Relaxed structures from a DFT study of these cases:
- a 2-atom Pd cluster on TiN(111), with a full layer of F in the places of the next N
- a single Pd adatom on TiN(111), with a full layer of F in the places of the next N
- a 3-atom Pd cluster on TiN(111), with a full layer of F in the places of the next N
- a 4-atom Pd cluster on TiN(111), with a full layer of F in the places of the next N
- a 5-atom Pd cluster on TiN(111), with a full layer of F in the places of the next N
- a 6-atom Pd cluster on TiN(111), with a full layer of F in the places of the next N

They can include metastable forms and reference structures, such as a clean host or a free molecule. Learned potentials proposed many of the starting structures, and made any amorphous part.

A slab (F12N36O12Pd3Ti48, net moment 1.4 μB), relaxed in r2SCAN+rVV10 with the first 48 atoms held:
111
Lattice="10.3475 0 0 -5.1737 8.9612 0 0 0 27.9" pbc="T T F"
O 1.725 0 2
O 6.898 0 2
O -0.862 1.494 2
O 4.311 1.494 2
O 1.725 2.987 2
O 6.898 2.987 2
O -0.862 4.481 2
O 4.311 4.481 2
O -3.449 5.974 2
O 1.725 5.974 2
O -0.862 7.468 2
O 4.311 7.468 2
Ti 3.449 0 2.95
Ti 8.623 0 2.95
Ti 0.862 1.494 2.95
Ti 6.036 1.494 2.95
Ti -1.725 2.987 2.95
Ti 3.449 2.987 2.95
Ti 0.862 4.481 2.95
Ti 6.036 4.481 2.95
Ti -1.725 5.974 2.95
Ti 3.449 5.974 2.95
Ti -4.312 7.468 2.95
Ti 0.862 7.468 2.95
N 0 0 4.17
N 5.174 0 4.17
N 2.587 1.494 4.17
N 7.761 1.494 4.17
N 0 2.987 4.17
N 5.174 2.987 4.17
N -2.587 4.481 4.17
N 2.587 4.481 4.17
N 0 5.974 4.17
N 5.174 5.974 4.17
N -2.587 7.468 4.17
N 2.587 7.468 4.17
Ti 1.725 0 5.389
Ti 6.898 0 5.389
Ti -0.862 1.494 5.389
Ti 4.311 1.494 5.389
Ti 1.725 2.987 5.389
Ti 6.898 2.987 5.389
Ti -0.862 4.481 5.389
Ti 4.311 4.481 5.389
Ti -3.449 5.974 5.389
Ti 1.725 5.974 5.389
Ti -0.862 7.468 5.389
Ti 4.311 7.468 5.389
N 3.451 0.003 6.622
N 8.623 0 6.626
N 0.859 1.501 6.625
N 6.034 1.492 6.613
N -1.716 2.988 6.626
N 3.444 2.993 6.632
N 0.862 4.481 6.631
N 6.037 4.483 6.62
N -1.717 5.973 6.632
N 3.447 5.969 6.627
N -4.311 7.466 6.613
N 0.859 7.463 6.625
Ti 5.175 0.006 7.861
Ti 2.579 1.493 7.877
Ti 7.748 1.496 7.861
Ti 0.009 2.999 7.888
Ti 5.185 2.985 7.858
Ti 2.571 4.487 7.897
Ti 7.759 4.476 7.874
Ti 0.015 5.965 7.894
Ti 5.181 5.978 7.861
Ti -2.595 7.476 7.859
Ti 2.58 7.458 7.869
Ti -5.165 8.954 7.862
N 6.885 2.985 9.03
N -3.448 8.954 9.034
N 6.893 0.012 9.061
N -0.862 1.493 9.086
N 4.32 1.486 9.072
N 1.706 3.011 9.136
N -0.833 4.477 9.14
N 4.317 4.487 9.089
N 1.706 5.942 9.121
N 6.886 5.978 9.066
N -0.858 7.474 9.089
N 4.327 7.472 9.065
Ti 3.412 0.012 10.162
Ti 0.898 1.446 10.169
Ti 6.055 1.52 10.158
Ti 3.464 2.961 10.168
Ti 8.556 2.988 10.163
Ti 6.069 4.458 10.162
Ti -1.761 5.977 10.167
Ti 3.446 6.018 10.159
Ti -4.287 7.492 10.159
Ti 0.903 7.484 10.162
Ti 3.433 8.943 10.161
Ti 0.867 4.48 10.352
F -0.131 2.785 11.324
F 5.171 0.028 11.367
F 7.75 1.47 11.411
F 5.195 2.978 11.411
F 2.912 4.507 11.442
F 7.746 4.494 11.447
F 5.205 5.99 11.366
F -0.128 6.226 11.43
F -2.598 7.48 11.422
F 5.159 8.938 11.404
F 2.615 1.48 11.453
F 2.599 7.483 11.458
Pd 1.059 4.696 12.91
Pd 1.251 2.507 14.139
Pd -0.837 3.824 14.306

A slab (F12N36O12Pd3Ti48), relaxed in r2SCAN+rVV10 with the first 48 atoms held:
111
Lattice="10.3475 0 0 -5.1737 8.9612 0 0 0 27.9" pbc="T T F"
O 1.725 0 2
O 6.898 0 2
O -0.862 1.494 2
O 4.311 1.494 2
O 1.725 2.987 2
O 6.898 2.987 2
O -0.862 4.481 2
O 4.311 4.481 2
O -3.449 5.974 2
O 1.725 5.974 2
O -0.862 7.468 2
O 4.311 7.468 2
Ti 3.449 0 2.95
Ti 8.623 0 2.95
Ti 0.862 1.494 2.95
Ti 6.036 1.494 2.95
Ti -1.725 2.987 2.95
Ti 3.449 2.987 2.95
Ti 0.862 4.481 2.95
Ti 6.036 4.481 2.95
Ti -1.725 5.974 2.95
Ti 3.449 5.974 2.95
Ti -4.312 7.468 2.95
Ti 0.862 7.468 2.95
N 0 0 4.17
N 5.174 0 4.17
N 2.587 1.494 4.17
N 7.761 1.494 4.17
N 0 2.987 4.17
N 5.174 2.987 4.17
N -2.587 4.481 4.17
N 2.587 4.481 4.17
N 0 5.974 4.17
N 5.174 5.974 4.17
N -2.587 7.468 4.17
N 2.587 7.468 4.17
Ti 1.725 0 5.389
Ti 6.898 0 5.389
Ti -0.862 1.494 5.389
Ti 4.311 1.494 5.389
Ti 1.725 2.987 5.389
Ti 6.898 2.987 5.389
Ti -0.862 4.481 5.389
Ti 4.311 4.481 5.389
Ti -3.449 5.974 5.389
Ti 1.725 5.974 5.389
Ti -0.862 7.468 5.389
Ti 4.311 7.468 5.389
N 3.458 0.016 6.619
N 0.868 1.496 6.613
N 6.045 1.507 6.624
N 3.456 2.998 6.623
N 8.607 2.986 6.624
N 0.845 4.481 6.619
N 6.038 4.477 6.632
N -1.738 5.974 6.623
N 3.454 5.958 6.619
N -4.3 7.455 6.619
N 0.858 7.464 6.613
N 3.453 8.954 6.616
Ti 5.194 0.015 7.836
Ti -0.023 2.977 7.837
Ti 2.539 4.475 7.837
Ti 2.585 7.442 7.818
Ti -2.558 7.506 7.837
Ti -5.152 8.949 7.817
Ti 2.595 1.52 7.857
Ti 7.779 1.462 7.86
Ti 5.169 2.972 7.875
Ti -2.571 4.477 7.875
Ti -0.027 5.98 7.857
Ti 5.169 5.982 7.865
N 4.302 4.486 9.043
N -3.449 5.984 9.043
N 6.9 0.034 9.078
N 4.329 1.547 9.112
N 9.455 1.509 9.078
N 1.774 3.011 9.094
N 6.905 2.975 9.1
N -0.917 4.492 9.112
N 1.772 5.949 9.097
N -0.908 7.437 9.094
N 4.329 7.437 9.053
N -3.451 8.908 9.096
Ti 3.497 0.046 10.139
Ti 0.86 1.5 10.053
Ti 0.799 4.463 10.139
Ti 0.858 7.473 10.053
Ti 3.485 8.898 10.119
Ti 6.016 1.584 10.341
Ti 8.553 3.05 10.341
Ti 6.042 4.471 10.262
Ti 3.546 5.969 10.292
Ti 5.992 7.381 10.292
Ti 3.566 3.077 10.363
Ti -1.861 5.918 10.363
F 0.083 0.178 11.325
F 2.391 7.485 11.325
F 7.926 1.206 11.403
F 2.406 1.46 11.361
F 0.123 2.811 11.356
F 0.12 6.114 11.361
F 0.091 8.767 11.356
F 2.242 4.445 11.466
F 4.477 4.639 11.504
F 6.678 5.91 11.504
F -2.384 7.749 11.466
F 4.595 6.976 11.655
Pd 6.745 3.254 12.323
Pd 4.515 2.066 12.436
Pd -1.459 4.591 12.435

A slab (F12N36O12Pd3Ti48, net moment 1.9 μB), relaxed in RPBE with the first 48 atoms held:
111
Lattice="10.3475 0 0 -5.1737 8.9612 0 0 0 27.9" pbc="T T F"
O 1.725 0 2
O 6.898 0 2
O -0.862 1.494 2
O 4.311 1.494 2
O 1.725 2.987 2
O 6.898 2.987 2
O -0.862 4.481 2
O 4.311 4.481 2
O -3.449 5.974 2
O 1.725 5.974 2
O -0.862 7.468 2
O 4.311 7.468 2
Ti 3.449 0 2.95
Ti 8.623 0 2.95
Ti 0.862 1.494 2.95
Ti 6.036 1.494 2.95
Ti -1.725 2.987 2.95
Ti 3.449 2.987 2.95
Ti 0.862 4.481 2.95
Ti 6.036 4.481 2.95
Ti -1.725 5.974 2.95
Ti 3.449 5.974 2.95
Ti -4.312 7.468 2.95
Ti 0.862 7.468 2.95
N 0 0 4.17
N 5.174 0 4.17
N 2.587 1.494 4.17
N 7.761 1.494 4.17
N 0 2.987 4.17
N 5.174 2.987 4.17
N -2.587 4.481 4.17
N 2.587 4.481 4.17
N 0 5.974 4.17
N 5.174 5.974 4.17
N -2.587 7.468 4.17
N 2.587 7.468 4.17
Ti 1.725 0 5.389
Ti 6.898 0 5.389
Ti -0.862 1.494 5.389
Ti 4.311 1.494 5.389
Ti 1.725 2.987 5.389
Ti 6.898 2.987 5.389
Ti -0.862 4.481 5.389
Ti 4.311 4.481 5.389
Ti -3.449 5.974 5.389
Ti 1.725 5.974 5.389
Ti -0.862 7.468 5.389
Ti 4.311 7.468 5.389
N 3.449 0 6.667
N 8.626 0 6.658
N 0.861 1.491 6.657
N 6.035 1.496 6.658
N -1.724 2.987 6.667
N 3.452 2.987 6.658
N 0.861 4.483 6.658
N 6.035 4.479 6.657
N -1.722 5.974 6.658
N 3.449 5.975 6.667
N -4.313 7.47 6.658
N 0.861 7.466 6.658
Ti 0 0.001 7.928
Ti 5.184 0 7.925
Ti 2.581 1.503 7.922
Ti 7.755 1.484 7.922
Ti 0.011 2.987 7.922
Ti 5.174 2.988 7.925
Ti -2.592 4.49 7.925
Ti 2.582 4.472 7.925
Ti 0.001 5.975 7.925
Ti 5.185 5.974 7.922
Ti -2.593 7.458 7.922
Ti 2.581 7.477 7.922
N 6.899 0 9.116
N 1.724 2.986 9.116
N -3.45 5.975 9.116
N 1.715 0 9.174
N -0.857 1.486 9.174
N 4.316 1.502 9.176
N 6.889 2.987 9.174
N -0.858 4.488 9.176
N 4.316 4.473 9.174
N 1.715 5.974 9.175
N -0.858 7.46 9.174
N 4.316 7.476 9.176
Ti 8.575 0.002 10.277
Ti 0.886 1.535 10.277
Ti 6.063 1.453 10.274
Ti 3.4 2.987 10.274
Ti 8.623 2.984 10.27
Ti 0.887 4.439 10.274
Ti 6.059 4.523 10.273
Ti -1.773 5.977 10.274
Ti 3.45 5.974 10.269
Ti -4.286 7.427 10.277
Ti 0.887 7.509 10.274
Ti -1.728 8.96 10.27
F 0 0.001 11.509
F 5.174 2.988 11.521
F 0 5.975 11.521
F 5.161 0 11.592
F 2.596 1.484 11.591
F 7.765 1.507 11.594
F -0.013 2.99 11.592
F -2.58 4.47 11.591
F 2.594 4.492 11.596
F 5.16 5.971 11.59
F -2.577 7.478 11.593
F 2.591 7.455 11.59
Pd 4.485 7.408 15.455
Pd -3.661 8.669 15.592
Pd 9.654 0.964 15.797

A slab (F12N36O12Pd3Ti48, net moment 1.7 μB), relaxed in PBEsol with the first 48 atoms held:
111
Lattice="10.3475 0 0 -5.1737 8.9612 0 0 0 27.9" pbc="T T F"
O 1.725 0 2
O 6.898 0 2
O -0.862 1.494 2
O 4.311 1.494 2
O 1.725 2.987 2
O 6.898 2.987 2
O -0.862 4.481 2
O 4.311 4.481 2
O -3.449 5.974 2
O 1.725 5.974 2
O -0.862 7.468 2
O 4.311 7.468 2
Ti 3.449 0 2.95
Ti 8.623 0 2.95
Ti 0.862 1.494 2.95
Ti 6.036 1.494 2.95
Ti -1.725 2.987 2.95
Ti 3.449 2.987 2.95
Ti 0.862 4.481 2.95
Ti 6.036 4.481 2.95
Ti -1.725 5.974 2.95
Ti 3.449 5.974 2.95
Ti -4.312 7.468 2.95
Ti 0.862 7.468 2.95
N 0 0 4.17
N 5.174 0 4.17
N 2.587 1.494 4.17
N 7.761 1.494 4.17
N 0 2.987 4.17
N 5.174 2.987 4.17
N -2.587 4.481 4.17
N 2.587 4.481 4.17
N 0 5.974 4.17
N 5.174 5.974 4.17
N -2.587 7.468 4.17
N 2.587 7.468 4.17
Ti 1.725 0 5.389
Ti 6.898 0 5.389
Ti -0.862 1.494 5.389
Ti 4.311 1.494 5.389
Ti 1.725 2.987 5.389
Ti 6.898 2.987 5.389
Ti -0.862 4.481 5.389
Ti 4.311 4.481 5.389
Ti -3.449 5.974 5.389
Ti 1.725 5.974 5.389
Ti -0.862 7.468 5.389
Ti 4.311 7.468 5.389
N 3.449 0 6.615
N 8.625 0 6.612
N 0.862 1.492 6.612
N 6.035 1.494 6.611
N -1.724 2.987 6.615
N 3.45 2.987 6.611
N 0.862 4.482 6.611
N 6.035 4.48 6.612
N -1.724 5.974 6.611
N 3.45 5.975 6.615
N -4.312 7.469 6.612
N 0.862 7.467 6.611
Ti 2.584 1.499 7.849
Ti 7.757 1.488 7.849
Ti 0.006 2.987 7.849
Ti 5.174 2.987 7.849
Ti 0 5.974 7.849
Ti 2.584 7.474 7.849
Ti 0 -0.001 7.853
Ti 5.179 0 7.85
Ti -2.589 4.485 7.851
Ti 2.584 4.477 7.85
Ti 5.18 5.976 7.85
Ti -2.591 7.462 7.85
N 6.898 0 9.036
N 1.725 2.988 9.035
N -3.45 5.975 9.038
N -0.86 1.49 9.056
N 4.313 1.497 9.054
N 6.895 2.986 9.054
N -0.86 4.483 9.054
N 4.313 4.478 9.055
N 1.721 5.974 9.054
N -0.862 7.465 9.055
N 4.315 7.472 9.057
N -3.454 8.96 9.057
Ti 3.448 0.001 10.124
Ti 8.604 -0.001 10.131
Ti 0.872 1.51 10.129
Ti 6.045 1.479 10.124
Ti -1.723 2.986 10.124
Ti 3.432 2.985 10.124
Ti 0.869 4.465 10.124
Ti 6.045 4.495 10.124
Ti -1.742 5.974 10.125
Ti 3.45 5.977 10.123
Ti -4.303 7.453 10.136
Ti 0.872 7.483 10.124
F -0.002 0.011 11.331
F 5.17 0 11.381
F 2.594 1.494 11.381
F 7.757 1.501 11.379
F -0.004 2.993 11.38
F 5.173 2.987 11.357
F -2.585 4.477 11.381
F 2.589 4.484 11.381
F 0 5.974 11.357
F 5.166 5.959 11.384
F -2.573 7.468 11.382
F 2.58 7.459 11.382
Pd 4.549 7.265 14.255
Pd -3.655 8.477 14.493
Pd 9.727 0.703 14.854

A slab (F12N36O12Pd3Ti48, net moment 2 μB), relaxed in RPBE with the first 48 atoms held:
111
Lattice="10.3475 0 0 -5.1737 8.9612 0 0 0 27.9" pbc="T T F"
O 1.725 0 2
O 6.898 0 2
O -0.862 1.494 2
O 4.311 1.494 2
O 1.725 2.987 2
O 6.898 2.987 2
O -0.862 4.481 2
O 4.311 4.481 2
O -3.449 5.974 2
O 1.725 5.974 2
O -0.862 7.468 2
O 4.311 7.468 2
Ti 3.449 0 2.95
Ti 8.623 0 2.95
Ti 0.862 1.494 2.95
Ti 6.036 1.494 2.95
Ti -1.725 2.987 2.95
Ti 3.449 2.987 2.95
Ti 0.862 4.481 2.95
Ti 6.036 4.481 2.95
Ti -1.725 5.974 2.95
Ti 3.449 5.974 2.95
Ti -4.312 7.468 2.95
Ti 0.862 7.468 2.95
N 0 0 4.17
N 5.174 0 4.17
N 2.587 1.494 4.17
N 7.761 1.494 4.17
N 0 2.987 4.17
N 5.174 2.987 4.17
N -2.587 4.481 4.17
N 2.587 4.481 4.17
N 0 5.974 4.17
N 5.174 5.974 4.17
N -2.587 7.468 4.17
N 2.587 7.468 4.17
Ti 1.725 0 5.389
Ti 6.898 0 5.389
Ti -0.862 1.494 5.389
Ti 4.311 1.494 5.389
Ti 1.725 2.987 5.389
Ti 6.898 2.987 5.389
Ti -0.862 4.481 5.389
Ti 4.311 4.481 5.389
Ti -3.449 5.974 5.389
Ti 1.725 5.974 5.389
Ti -0.862 7.468 5.389
Ti 4.311 7.468 5.389
N 3.449 0 6.667
N 8.626 0 6.658
N 0.861 1.492 6.658
N 6.035 1.496 6.657
N -1.724 2.987 6.667
N 3.452 2.988 6.658
N 0.861 4.484 6.658
N 6.035 4.478 6.658
N -1.722 5.975 6.658
N 3.449 5.974 6.667
N -4.313 7.47 6.657
N 0.861 7.466 6.658
Ti 5.184 0.004 7.925
Ti 2.58 1.505 7.92
Ti 7.757 1.484 7.922
Ti 0.013 2.989 7.926
Ti 5.177 2.984 7.927
Ti -2.59 4.491 7.922
Ti 2.579 4.471 7.926
Ti -0.001 5.975 7.923
Ti 5.184 5.973 7.922
Ti -2.595 7.462 7.925
Ti 2.58 7.476 7.922
Ti 5.175 8.957 7.927
N 6.897 0 9.111
N 1.725 2.987 9.12
N -3.449 5.975 9.111
N 1.716 0 9.176
N -0.859 1.486 9.178
N 4.316 1.502 9.176
N 6.886 2.987 9.174
N -0.857 4.488 9.175
N 4.317 4.473 9.178
N 1.715 5.974 9.175
N -0.857 7.459 9.178
N 4.317 7.478 9.174
Ti 6.063 1.449 10.276
Ti 0.888 1.531 10.273
Ti 3.404 2.984 10.273
Ti 8.614 2.991 10.27
Ti 0.885 4.443 10.274
Ti 6.065 4.527 10.276
Ti -1.776 5.969 10.276
Ti 3.451 5.984 10.27
Ti 6.061 7.422 10.276
Ti 0.893 7.509 10.276
Ti -1.724 8.96 10.27
Ti 3.394 8.959 10.276
F -0.001 0.002 11.518
F 5.172 2.989 11.518
F 0 5.974 11.517
F 2.594 1.481 11.592
F 7.768 1.507 11.598
F -0.017 2.983 11.591
F 2.6 4.493 11.591
F 7.766 4.466 11.602
F 5.159 5.975 11.598
F -2.579 7.478 11.591
F 2.597 7.456 11.602
F -0.013 8.959 11.592
Pd 0.237 3.015 15.349
Pd 2.447 4.274 15.34
Pd 1.54 3.314 17.505

A slab (F12N36O12Pd3Ti48, net moment 0.2 μB), relaxed in PBEsol with the first 48 atoms held:
111
Lattice="10.3475 0 0 -5.1737 8.9612 0 0 0 27.9" pbc="T T F"
O 1.725 0 2
O 6.898 0 2
O -0.862 1.494 2
O 4.311 1.494 2
O 1.725 2.987 2
O 6.898 2.987 2
O -0.862 4.481 2
O 4.311 4.481 2
O -3.449 5.974 2
O 1.725 5.974 2
O -0.862 7.468 2
O 4.311 7.468 2
Ti 3.449 0 2.95
Ti 8.623 0 2.95
Ti 0.862 1.494 2.95
Ti 6.036 1.494 2.95
Ti -1.725 2.987 2.95
Ti 3.449 2.987 2.95
Ti 0.862 4.481 2.95
Ti 6.036 4.481 2.95
Ti -1.725 5.974 2.95
Ti 3.449 5.974 2.95
Ti -4.312 7.468 2.95
Ti 0.862 7.468 2.95
N 0 0 4.17
N 5.174 0 4.17
N 2.587 1.494 4.17
N 7.761 1.494 4.17
N 0 2.987 4.17
N 5.174 2.987 4.17
N -2.587 4.481 4.17
N 2.587 4.481 4.17
N 0 5.974 4.17
N 5.174 5.974 4.17
N -2.587 7.468 4.17
N 2.587 7.468 4.17
Ti 1.725 0 5.389
Ti 6.898 0 5.389
Ti -0.862 1.494 5.389
Ti 4.311 1.494 5.389
Ti 1.725 2.987 5.389
Ti 6.898 2.987 5.389
Ti -0.862 4.481 5.389
Ti 4.311 4.481 5.389
Ti -3.449 5.974 5.389
Ti 1.725 5.974 5.389
Ti -0.862 7.468 5.389
Ti 4.311 7.468 5.389
N 3.445 0.007 6.605
N 8.627 0.005 6.605
N 0.866 1.503 6.617
N 6.039 1.504 6.61
N -1.715 2.995 6.62
N 3.44 2.989 6.617
N 0.866 4.475 6.622
N 6.029 4.479 6.605
N -1.719 5.961 6.598
N 3.437 5.97 6.621
N 0.871 7.456 6.598
N 6.025 7.471 6.61
Ti -0.002 0.017 7.837
Ti 7.776 1.498 7.833
Ti 5.161 2.997 7.837
Ti 7.748 4.487 7.835
Ti 0.001 5.973 7.849
Ti 5.163 5.964 7.832
Ti -2.583 7.445 7.808
Ti 2.587 7.482 7.836
Ti 0.018 8.947 7.807
Ti 2.584 1.498 7.852
Ti 0.009 2.985 7.881
Ti 2.584 4.471 7.881
N 6.92 0.011 9.004
N 6.878 5.961 9.003
N -0.839 7.429 8.972
N 1.716 0.009 9.051
N -0.827 1.531 9.054
N 4.309 1.505 9.051
N 1.728 2.982 9.117
N 6.929 3.014 9.074
N -0.829 4.5 9.091
N 4.262 4.469 9.054
N 1.692 5.955 9.091
N 4.273 7.455 9.075
Ti -1.672 8.871 10.047
Ti 8.628 0.083 10.108
Ti 6.063 1.48 10.092
Ti 5.962 4.518 10.108
Ti -1.773 6.013 10.104
Ti 6.035 7.438 10.092
Ti 0.852 7.529 10.105
Ti -1.672 3.009 10.197
Ti 3.404 5.937 10.198
Ti 0.86 1.524 10.255
Ti 3.424 3.006 10.255
Ti 0.891 4.434 10.344
F 2.738 1.233 11.243
F 5.175 0.026 11.345
F 5.297 2.942 11.338
F 7.529 4.614 11.328
F -0.149 6.228 11.328
F -2.611 7.48 11.344
F 2.587 7.737 11.329
F 5.151 8.833 11.338
F 7.729 1.527 11.392
F 5.162 6.018 11.392
F -0.681 3.909 11.682
F 2.124 5.537 11.682
Pd 0.57 2.404 12.543
Pd 2.806 3.702 12.539
Pd 2.536 1.596 13.883

A slab (F12N36O12Pd4Ti48, net moment 2.2 μB), relaxed in r2SCAN+rVV10 with the first 48 atoms held:
112
Lattice="10.3475 0 0 -5.1737 8.9612 0 0 0 27.9" pbc="T T F"
O 1.725 0 2
O 6.898 0 2
O -0.862 1.494 2
O 4.311 1.494 2
O 1.725 2.987 2
O 6.898 2.987 2
O -0.862 4.481 2
O 4.311 4.481 2
O -3.449 5.974 2
O 1.725 5.974 2
O -0.862 7.468 2
O 4.311 7.468 2
Ti 3.449 0 2.95
Ti 8.623 0 2.95
Ti 0.862 1.494 2.95
Ti 6.036 1.494 2.95
Ti -1.725 2.987 2.95
Ti 3.449 2.987 2.95
Ti 0.862 4.481 2.95
Ti 6.036 4.481 2.95
Ti -1.725 5.974 2.95
Ti 3.449 5.974 2.95
Ti -4.312 7.468 2.95
Ti 0.862 7.468 2.95
N 0 0 4.17
N 5.174 0 4.17
N 2.587 1.494 4.17
N 7.761 1.494 4.17
N 0 2.987 4.17
N 5.174 2.987 4.17
N -2.587 4.481 4.17
N 2.587 4.481 4.17
N 0 5.974 4.17
N 5.174 5.974 4.17
N -2.587 7.468 4.17
N 2.587 7.468 4.17
Ti 1.725 0 5.389
Ti 6.898 0 5.389
Ti -0.862 1.494 5.389
Ti 4.311 1.494 5.389
Ti 1.725 2.987 5.389
Ti 6.898 2.987 5.389
Ti -0.862 4.481 5.389
Ti 4.311 4.481 5.389
Ti -3.449 5.974 5.389
Ti 1.725 5.974 5.389
Ti -0.862 7.468 5.389
Ti 4.311 7.468 5.389
N 8.622 0 6.63
N 0.861 1.496 6.623
N 6.035 1.492 6.625
N -1.723 2.987 6.624
N 3.449 2.987 6.629
N 0.861 4.478 6.625
N 6.036 4.482 6.624
N -1.725 5.973 6.629
N 3.45 5.976 6.622
N -4.311 7.466 6.624
N 0.862 7.47 6.624
N -1.722 8.96 6.622
Ti 0.007 0 7.871
Ti 2.586 1.485 7.866
Ti 7.758 1.502 7.871
Ti -0.004 2.986 7.879
Ti 5.18 2.988 7.879
Ti 2.587 4.49 7.871
Ti 7.759 4.472 7.875
Ti 0.007 5.975 7.869
Ti 5.17 5.974 7.867
Ti -2.588 7.476 7.878
Ti 2.583 7.462 7.879
Ti -0.001 8.959 7.873
N -3.443 8.955 9.048
N -0.857 1.5 9.09
N 4.315 1.489 9.091
N 1.719 2.986 9.093
N 6.899 2.99 9.061
N -0.862 4.473 9.096
N 4.308 4.488 9.081
N 1.727 5.98 9.054
N 6.893 5.974 9.094
N -0.859 7.475 9.088
N 4.312 7.463 9.092
N 1.719 8.96 9.098
Ti 3.421 0.003 10.172
Ti 8.633 0.006 10.172
Ti 0.883 1.447 10.165
Ti 6.049 1.521 10.172
Ti 3.453 2.99 10.171
Ti 8.594 2.981 10.176
Ti 0.881 4.516 10.163
Ti 6.03 4.457 10.164
Ti -1.718 5.981 10.169
Ti 3.423 5.969 10.172
Ti 0.868 7.438 10.174
Ti -4.303 7.498 10.172
F 5.176 0.002 11.394
F 2.593 1.502 11.434
F 0.042 2.962 11.355
F 5.172 2.986 11.449
F 2.581 4.475 11.448
F 7.719 4.511 11.425
F 5.171 5.976 11.392
F -2.584 7.461 11.434
F 2.588 7.475 11.431
F 5.164 8.96 11.448
F 7.755 1.482 11.485
F -0.006 5.978 11.492
Pd 8.252 2.911 13.584
Pd -0.058 4.592 13.62
Pd -0.152 2.62 15.196
Pd -1.779 4.508 15.555

A slab (F12N36O12Pd4Ti48, net moment 1.8 μB), relaxed in r2SCAN+rVV10 with the first 48 atoms held:
112
Lattice="10.3475 0 0 -5.1737 8.9612 0 0 0 27.9" pbc="T T F"
O 1.725 0 2
O 6.898 0 2
O -0.862 1.494 2
O 4.311 1.494 2
O 1.725 2.987 2
O 6.898 2.987 2
O -0.862 4.481 2
O 4.311 4.481 2
O -3.449 5.974 2
O 1.725 5.974 2
O -0.862 7.468 2
O 4.311 7.468 2
Ti 3.449 0 2.95
Ti 8.623 0 2.95
Ti 0.862 1.494 2.95
Ti 6.036 1.494 2.95
Ti -1.725 2.987 2.95
Ti 3.449 2.987 2.95
Ti 0.862 4.481 2.95
Ti 6.036 4.481 2.95
Ti -1.725 5.974 2.95
Ti 3.449 5.974 2.95
Ti -4.312 7.468 2.95
Ti 0.862 7.468 2.95
N 0 0 4.17
N 5.174 0 4.17
N 2.587 1.494 4.17
N 7.761 1.494 4.17
N 0 2.987 4.17
N 5.174 2.987 4.17
N -2.587 4.481 4.17
N 2.587 4.481 4.17
N 0 5.974 4.17
N 5.174 5.974 4.17
N -2.587 7.468 4.17
N 2.587 7.468 4.17
Ti 1.725 0 5.389
Ti 6.898 0 5.389
Ti -0.862 1.494 5.389
Ti 4.311 1.494 5.389
Ti 1.725 2.987 5.389
Ti 6.898 2.987 5.389
Ti -0.862 4.481 5.389
Ti 4.311 4.481 5.389
Ti -3.449 5.974 5.389
Ti 1.725 5.974 5.389
Ti -0.862 7.468 5.389
Ti 4.311 7.468 5.389
N 8.62 0.005 6.63
N 0.86 1.499 6.626
N 6.04 1.493 6.627
N -1.724 2.987 6.626
N 3.448 2.987 6.625
N 0.86 4.475 6.626
N 6.04 4.482 6.627
N -1.727 5.97 6.63
N 3.451 5.976 6.616
N -4.312 7.467 6.624
N 0.862 7.469 6.624
N -1.724 8.959 6.616
Ti 0.002 0.002 7.872
Ti 2.592 1.483 7.864
Ti 7.764 1.508 7.885
Ti -0.013 2.988 7.884
Ti 5.178 2.987 7.874
Ti 2.592 4.492 7.863
Ti 7.764 4.467 7.884
Ti 0.003 5.973 7.872
Ti 5.167 5.977 7.868
Ti -2.587 7.475 7.871
Ti 2.588 7.46 7.87
Ti -0.008 8.959 7.865
N 1.735 5.983 9.046
N -3.44 8.953 9.048
N 6.895 -0.001 9.099
N -0.869 1.512 9.109
N 4.301 1.486 9.064
N 1.725 2.987 9.091
N 6.918 2.987 9.098
N -0.869 4.463 9.108
N 4.304 4.489 9.068
N 6.895 5.976 9.101
N -0.863 7.476 9.074
N 4.311 7.459 9.073
Ti 3.433 0.002 10.165
Ti 0.877 1.444 10.16
Ti 6.001 1.517 10.159
Ti 3.473 2.986 10.165
Ti 0.878 4.533 10.156
Ti 6.008 4.457 10.162
Ti -1.697 5.988 10.17
Ti 3.432 5.974 10.165
Ti 0.856 7.431 10.168
Ti -4.319 7.506 10.169
Ti 3.476 8.945 10.17
Ti 8.618 2.988 10.265
F 0.171 2.994 11.344
F 7.646 1.357 11.429
F 2.595 1.496 11.419
F 2.594 4.478 11.421
F 7.66 4.611 11.445
F 5.165 5.984 11.394
F -2.592 7.474 11.417
F 2.583 7.462 11.419
F -0.011 8.951 11.393
F 0.004 0.002 11.485
F 5.171 2.987 11.462
F 0.002 5.973 11.471
Pd 8.378 2.982 13.105
Pd -0.153 1.486 14.085
Pd 0.085 4.023 14.207
Pd -1.529 2.821 15.746
